Computed values

MACE-MPA-0+D3(BJ) (machine-learned potential) gives In3BO3 (space group P63/m) (remark: doubtful: it relaxed to a cell whose proportions differ from the given one's by over 8%) a frequency of the lowest Γ-point optical mode (negative values denote imaginary frequencies) of -29.03 cm-1.